Computed values

Formula; System; Theory; Remark; (+2/0) charge transition level above the VBM of amorphous In3GaZn2O8 [eV]
V_O near the a-HfO2/a-In3GaZn2O8 interface; 6.6 Å into the amorphous In3GaZn2O8 from interface 2, at a site bonded to 1 Ga + 1 In + 1 Zn; HISS; "one site in one model; the defect moves or rebonds away from this site; a nearby site is lower; a lower state of another sort isn't counted; not converged with the cell's size; a lower structure may be missing; the same calculation in HSE06 missed its lab check"; 2.14
V_O near the a-Al2O3/a-In3GaZn2O8 interface; 1.1 Å into the amorphous In3GaZn2O8 from interface 1, at a site bonded to 1 Ga + 1 In + 1 Zn; r2SCAN; "one site in one model; one charge is only metastable; the glass itself may hold the carrier; includes a wider rearrangement of the stack; not converged with the cell's size; a lower structure may be missing; the same calculation in HSE06 missed its lab check"; 2.03